First-principles data

Q: What does r2SCAN give for Y2Ni2Ga [Immm] (+0.75% biaxial strain in the (001) plane)?
A: The density of electronic states g(E) within roughly 0.2 eV on either side of the Fermi level is 0.621 states/eV per atom, the energy difference ΔE with respect to the unstrained lattice is 0.970 meV atom⁻¹ and the mean in-plane stress (negative in compression) is 1.107 GPa.

Q: What does PBEsol give for TiRh2 [Cmmm] ((001) plane strained biaxially by +1%)?
A: The density of electronic states g(E) within roughly 0.2 eV on either side of the Fermi level is 0.696 states/eV per atom, the energy difference ΔE with respect to the unstrained lattice is 2.997 meV atom⁻¹ and the mean in-plane stress (negative in compression) is 3.259 GPa.

Experiment gives VPt3 (phase not stated) an ordered moment of 1 μB (for V, 1.7 K, atomically ordered).
Task: estimate the r2SCAN result for L12 VPt3.
Answer: density of electronic states g(E) within roughly 0.2 eV on either side of the Fermi level 0.934 states/eV per atom, ⟨vF⟩ 2.953 10⁵ m/s, spin polarisation in the vicinity of the Fermi level 61.43 % and maximum spin magnetic moment on a single atom 1.736 μ_B

Task: estimate the LDA result for ZrTaSeTe3 [P3m1].
Answer: density of electronic states g(E) within roughly 0.2 eV on either side of the Fermi level 0.531 states/eV per atom

Q: What does HSE06 give for BaLaSc2O6 [Fm-3m]?
A: The density of electronic states g(E) within roughly 0.2 eV on either side of the Fermi level is 0.549 states/eV per atom, the GH is 71.75 GPa, the Hill-averaged Young's modulus is 185.5 GPa, the c11 is 270.6 GPa, the c12 is 88.34 GPa and the c44 is 61.11 GPa.

Q: What does HSE06 give for Ba2LaZrO6 [C2/m]?
A: The density of electronic states g(E) within roughly 0.2 eV on either side of the Fermi level is 0.849 states/eV per atom, the GH is 45.59 GPa, the Hill-averaged Young's modulus is 119.1 GPa, the isotropic Poisson ratio (VRH) is 0.306, the vL (polycrystal) is 5.239 km s⁻¹ and the polycrystalline shear wave velocity is 2.768 km s⁻¹.

Task: estimate the r2SCAN result for TiRuNiZn [Pmmm].
Answer: density of electronic states g(E) within roughly 0.2 eV on either side of the Fermi level 0.234 states/eV per atom, ⟨vF⟩ 3.736 10⁵ m/s, isotropically averaged Drude plasma energy 2.832 eV and ρ × λ (directional average) 29.24 10⁻¹⁶ Ω m²

Q: What does PBEsol give for GdNiO3 [R-3c]?
A: The density of electronic states g(E) within roughly 0.2 eV on either side of the Fermi level is 0.371 states/eV per atom, the spin polarisation in the vicinity of the Fermi level is -16.84 %, the maximum spin magnetic moment on a single atom is 6.784 μ_B, the GH is 70.46 GPa, the Hill-averaged Young's modulus is 189.4 GPa and the c11 is 305.8 GPa.